DFT results

Crystal  Symmetry  Theory  Remark  Top optical phonon [cm-1]
Y2GeTaN5  Cmc21  r2SCAN meta-GGA  has imaginary modes; without LO-TO splitting  825
monoclinic Tl2TeI6  P2_1/c, monoclinic  r2SCAN+rVV10  without LO-TO splitting  152